First-principles data

* AgS2 [Pnnm]: r2SCAN net magnetic moment μ 0.00 μB/atom
* Hf5Sn3H8 [P-3m1]: r2SCAN net magnetic moment μ 0.00 μB/atom
* BaCu2SeS [Pnma]: r2SCAN+rVV10 net magnetic moment μ 0.00 μB/atom
* Cs3As2Cl9 [P-3m1]: r2SCAN+rVV10 net magnetic moment μ 0.00 μB/atom
* LaTaO2F4 [I4/m]: r2SCAN+rVV10 net magnetic moment μ 0.00 μB/atom
* CsSb4O6I [P6/mmm]: vdW-DF3-opt2 net magnetic moment μ 0.00 μB/atom
* ScAlN2 [P63mc]: r2SCAN+rVV10 net magnetic moment μ 0.00 μB/atom
* B1 radium selenide: r2SCAN+rVV10 net magnetic moment μ 0.00 μB/atom